First-principles data

DFT (r2SCAN) run on (010)-oriented In2GaSb3 surface (Imm2), 6.8 Å thin film finished: EA = 4.45 eV
rVV10 run on BiSb2GaSe6 (Cm), isolated sheet, N = 3 layers (remark: doubtful) finished: EA = 5.12 eV
hybrid DFT (HSE06) run on Rb2AgNbS4 (Fddd), (010) surface, 13.5 Å film finished: EA = 2.76 eV
HSEsol run on (010)-oriented BeHg5Te6 surface (Cm), 6.7 Å thin film finished: EA = 3.82 eV
hybrid DFT (HSE06) run on FrLi2As, slab model of the (010) surface, ≈14-Å-thick layer, indices in the ordered crystal's lattice basis finished: EA = 1.79 eV
HSE06+D3 run on HfSHBr (R3m), isolated sheet, 1-layer (remark: doubtful) finished: EA = 3.87 eV
HISS run on Bi2Sb2S3Te3 (P2/m), sheet, 3 layers finished: EA = 4.86 eV
hybrid DFT (HSE06) run on (110)-oriented ordered Mg0.5Zn0.5Te surface (I-42d), 20.0 Å thin film finished: EA = 3.17 eV